First-principles data

- alpha-quartz SiO2 in P3_221, complex of P incorporated on the Si sublattice and the Si vacancy, most stable geometry for each charge state: DD-r2SCAN (remark: depends on the cell's size; the supercell may bias an open shell's anisotropy; not checked against measurements) minimum principal component of the elastic dipole tensor, charge state +1, Fermi level at the valence band maximum (positive for expansion) -27.7 eV, elastic dipole tensor, middle principal component, q = +1, E_F at VBM, positive if the defect expands the lattice 0.9 eV, largest principal elastic dipole component, q = +1, Fermi level referenced to and set at the VBM (positive sign for lattice dilation) 13.7 eV
- bixbyite In2O3, complex of F incorporated on the O sublattice and Zn incorporated on the In sublattice, most stable geometry for each charge state: DFT (r2SCAN) (remark: the supercell may bias an open shell's anisotropy; not checked against measurements) minimum principal component of the elastic dipole tensor, charge state +1, Fermi level at the valence band maximum (positive for expansion) -6.7 eV, elastic dipole tensor, middle principal component, q = +1, E_F at VBM, positive if the defect expands the lattice -3.2 eV, largest principal elastic dipole component, q = +1, Fermi level referenced to and set at the VBM (positive sign for lattice dilation) -0.8 eV
- wurtzite AlN, complex of Y incorporated on the Al sublattice and the N self-interstitial, most stable geometry for each charge state: DFT (r2SCAN) (remark: not checked against measurements) minimum principal component of the elastic dipole tensor, charge state -1, Fermi level at the valence band maximum (positive for expansion) 11.8 eV, elastic dipole tensor, middle principal component, q = -1, E_F at VBM, positive if the defect expands the lattice 39.9 eV, largest principal elastic dipole component, q = -1, Fermi level referenced to and set at the VBM (positive sign for lattice dilation) 40.2 eV
- 4H-SiC in P63mc, Si on C's site next to vanadium (V, which isn't a vacancy) on Si's site, in its lowest form at each charge: hybrid DFT (HSE06) (remark: not checked against measurements) minimum principal component of the elastic dipole tensor, charge state -1, Fermi level at the valence band maximum (positive for expansion) 20.3 eV, elastic dipole tensor, middle principal component, q = -1, E_F at VBM, positive if the defect expands the lattice 29.6 eV, largest principal elastic dipole component, q = -1, Fermi level referenced to and set at the VBM (positive sign for lattice dilation) 29.6 eV
- monoclinic HfO2 in P21/c, In on Hf's site next to Ta on Hf's site, in its lowest form at each charge: DD-r2SCAN (remark: the supercell may bias an open shell's anisotropy; not checked against measurements) minimum principal component of the elastic dipole tensor, charge state -1, Fermi level at the valence band maximum (positive for expansion) -1.0 eV, elastic dipole tensor, middle principal component, q = -1, E_F at VBM, positive if the defect expands the lattice 2.6 eV, largest principal elastic dipole component, q = -1, Fermi level referenced to and set at the VBM (positive sign for lattice dilation) 5.5 eV
- zinc-blende AlAs in F-43m, interstitial B, in the lowest form on its migration path: DFT (r2SCAN) (remark: a rival form or path lies close; not checked against measurements) minimum principal component of the elastic dipole tensor, charge state -1, Fermi level at the valence band maximum (positive for expansion) 6.1 eV, elastic dipole tensor, middle principal component, q = -1, E_F at VBM, positive if the defect expands the lattice 7.7 eV, largest principal elastic dipole component, q = -1, Fermi level referenced to and set at the VBM (positive sign for lattice dilation) 10.3 eV
- rock-salt MgO, complex of Al incorporated on the Mg sublattice and B incorporated on the Mg sublattice, most stable geometry for each charge state: DD-r2SCAN (remark: the supercell may bias an open shell's anisotropy; not checked against measurements) minimum principal component of the elastic dipole tensor, charge state +1, Fermi level at the valence band maximum (positive for expansion) -8.4 eV, elastic dipole tensor, middle principal component, q = +1, E_F at VBM, positive if the defect expands the lattice -4.8 eV, largest principal elastic dipole component, q = +1, Fermi level referenced to and set at the VBM (positive sign for lattice dilation) 4.8 eV
- wurtzite ZnO in P63mc, Se on O's site, in its lowest form at each charge: hybrid DFT (HSE06) (remark: not checked against measurements) minimum principal component of the elastic dipole tensor, charge state +2, Fermi level at the valence band maximum (positive for expansion) 12.7 eV, elastic dipole tensor, middle principal component, q = +2, E_F at VBM, positive if the defect expands the lattice 23.2 eV, largest principal elastic dipole component, q = +2, Fermi level referenced to and set at the VBM (positive sign for lattice dilation) 25.4 eV
- rutile SnO2 in P42/mnm, Hg on Sn's site, in its lowest form at each charge: DFT (r2SCAN) (remark: the supercell may bias an open shell's anisotropy; not checked against measurements) lowest eigenvalue of the elastic dipole tensor in charge state 0 (positive for lattice expansion) 5.2 eV, middle principal value of the elastic dipole tensor P_ij at q = 0 (positive = expands the crystal) 5.8 eV, maximum eigenvalue of the elastic dipole tensor P_ij for q = 0 (positive = expansive) 9.2 eV
- sapphire (Al2O3), complex of C incorporated on the O sublattice and Cu in an interstitial position, most stable geometry for each charge state: DD-r2SCAN (remark: the supercell may bias an open shell's anisotropy; not checked against measurements) lowest eigenvalue of the elastic dipole tensor in charge state 0 (positive for lattice expansion) 20.0 eV, middle principal value of the elastic dipole tensor P_ij at q = 0 (positive = expands the crystal) 24.0 eV, maximum eigenvalue of the elastic dipole tensor P_ij for q = 0 (positive = expansive) 35.6 eV
- zinc-blende ZnSe in F-43m, complex of Cl incorporated on the Se sublattice and N incorporated on the Se sublattice, most stable geometry for each charge state: DFT (r2SCAN) (remark: not checked against measurements) lowest eigenvalue of the elastic dipole tensor in charge state 0 (positive for lattice expansion) -11.1 eV, middle principal value of the elastic dipole tensor P_ij at q = 0 (positive = expands the crystal) -10.9 eV, maximum eigenvalue of the elastic dipole tensor P_ij for q = 0 (positive = expansive) -7.7 eV
- diamond cubic Si, complex of Al on a lattice site and Cr in an interstitial position, most stable geometry for each charge state: hybrid DFT (HSE06) minimum principal component of the elastic dipole tensor, charge state +1, Fermi level at the valence band maximum (positive for expansion) 4.6 eV, elastic dipole tensor, middle principal component, q = +1, E_F at VBM, positive if the defect expands the lattice 7.4 eV, largest principal elastic dipole component, q = +1, Fermi level referenced to and set at the VBM (positive sign for lattice dilation) 10.9 eV
- monoclinic Ga2O3, complex of Li incorporated on the Ga sublattice and Zn incorporated on the Ga sublattice, most stable geometry for each charge state: hybrid DFT (HSE06) (remark: the supercell may bias an open shell's anisotropy; not checked against measurements) lowest eigenvalue of the elastic dipole tensor in charge state 0 (positive for lattice expansion) -1.2 eV, middle principal value of the elastic dipole tensor P_ij at q = 0 (positive = expands the crystal) 7.0 eV, maximum eigenvalue of the elastic dipole tensor P_ij for q = 0 (positive = expansive) 17.2 eV
- α-quartz GeO2 in P3121, N on O's site next to P on Ge's site, in its lowest form at each charge: DFT (r2SCAN) (remark: not checked against measurements) lowest eigenvalue of the elastic dipole tensor in charge state 0 (positive for lattice expansion) -4.0 eV, middle principal value of the elastic dipole tensor P_ij at q = 0 (positive = expands the crystal) -2.0 eV, maximum eigenvalue of the elastic dipole tensor P_ij for q = 0 (positive = expansive) -0.3 eV
- cubic BN, complex of Be incorporated on the B sublattice and H in an interstitial position, most stable geometry for each charge state: DFT (r2SCAN) (remark: not checked against measurements) lowest eigenvalue of the elastic dipole tensor in charge state 0 (positive for lattice expansion) 7.8 eV, middle principal value of the elastic dipole tensor P_ij at q = 0 (positive = expands the crystal) 12.9 eV, maximum eigenvalue of the elastic dipole tensor P_ij for q = 0 (positive = expansive) 17.7 eV
- zinc-blende GaAs in F-43m, complex of a Ga-on-As antisite defect and Li in an interstitial position, most stable geometry for each charge state: DFT (r2SCAN) (remark: the spin is unsure) minimum principal component of the elastic dipole tensor, charge state +1, Fermi level at the valence band maximum (positive for expansion) -1.8 eV, elastic dipole tensor, middle principal component, q = +1, E_F at VBM, positive if the defect expands the lattice 8.4 eV, largest principal elastic dipole component, q = +1, Fermi level referenced to and set at the VBM (positive sign for lattice dilation) 10.5 eV
- zinc-blende GaP, complex of Mg incorporated on the Ga sublattice and the Ga vacancy, most stable geometry for each charge state: hybrid DFT (HSE06) (remark: the pair may not be bound; not checked against measurements) minimum principal component of the elastic dipole tensor, charge state -4, Fermi level at the valence band maximum (positive for expansion) -2.9 eV, elastic dipole tensor, middle principal component, q = -4, E_F at VBM, positive if the defect expands the lattice -1.9 eV, largest principal elastic dipole component, q = -4, Fermi level referenced to and set at the VBM (positive sign for lattice dilation) -1.3 eV
- cubic Y2O3 in Ia-3, Al on Y's site next to Al on Y's site, in its lowest form at each charge: DFT (r2SCAN) (remark: not checked against measurements) lowest eigenvalue of the elastic dipole tensor in charge state 0 (positive for lattice expansion) -31.1 eV, middle principal value of the elastic dipole tensor P_ij at q = 0 (positive = expands the crystal) -25.5 eV, maximum eigenvalue of the elastic dipole tensor P_ij for q = 0 (positive = expansive) -15.3 eV
- HfZrO4 in Pc, Y on Hf's site next to a vacancy of O, an ordered alloy, in its lowest form at each charge: DD-r2SCAN (remark: the supercell may bias an open shell's anisotropy; not checked against measurements) lowest eigenvalue of the elastic dipole tensor in charge state 0 (positive for lattice expansion) 5.1 eV, middle principal value of the elastic dipole tensor P_ij at q = 0 (positive = expands the crystal) 6.0 eV, maximum eigenvalue of the elastic dipole tensor P_ij for q = 0 (positive = expansive) 8.6 eV
- zinc-blende InP in F-43m, complex of Fe incorporated on the In sublattice and the In vacancy, in the lowest-lying minimum on its diffusion path: DFT-PBEsol (remark: a rival form or path lies close; the same calculation in r2SCAN missed its lab check) minimum principal component of the elastic dipole tensor, charge state -3, Fermi level at the valence band maximum (positive for expansion) -16.7 eV, elastic dipole tensor, middle principal component, q = -3, E_F at VBM, positive if the defect expands the lattice -16.1 eV, largest principal elastic dipole component, q = -3, Fermi level referenced to and set at the VBM (positive sign for lattice dilation) -15.7 eV
- sinoite (Si2N2O), P in an interstitial position, in the lowest-lying minimum on its diffusion path: hybrid DFT (HSE06) (remark: not checked against measurements) minimum principal component of the elastic dipole tensor, charge state +1, Fermi level at the valence band maximum (positive for expansion) -0.3 eV, elastic dipole tensor, middle principal component, q = +1, E_F at VBM, positive if the defect expands the lattice 3.3 eV, largest principal elastic dipole component, q = +1, Fermi level referenced to and set at the VBM (positive sign for lattice dilation) 9.4 eV
- diamond (C), complex of Al on a lattice site and Si on a lattice site, most stable geometry for each charge state: DFT (r2SCAN) minimum principal component of the elastic dipole tensor, charge state +1, Fermi level at the valence band maximum (positive for expansion) 14.8 eV, elastic dipole tensor, middle principal component, q = +1, E_F at VBM, positive if the defect expands the lattice 58.3 eV, largest principal elastic dipole component, q = +1, Fermi level referenced to and set at the VBM (positive sign for lattice dilation) 58.3 eV
- W in Im-3m, complex of Au on a lattice site and a vacancy, in the lowest-lying minimum on its diffusion path: DFT (r2SCAN) (remark: the same calculation in PBEsol missed its lab check) lowest eigenvalue of the elastic dipole tensor (positive for lattice expansion) -13.1 eV, intermediate eigenvalue of the elastic dipole tensor (positive for lattice expansion) -8.3 eV, largest principal value of the elastic dipole tensor (positive for lattice expansion) -8.3 eV
- wurtzite GaN, complex of Sc incorporated on the Ga sublattice and the Ga vacancy, most stable geometry for each charge state: hybrid DFT (HSE06) (remark: not checked against measurements) minimum principal component of the elastic dipole tensor, charge state -1, Fermi level at the valence band maximum (positive for expansion) 6.7 eV, elastic dipole tensor, middle principal component, q = -1, E_F at VBM, positive if the defect expands the lattice 11.7 eV, largest principal elastic dipole component, q = -1, Fermi level referenced to and set at the VBM (positive sign for lattice dilation) 12.9 eV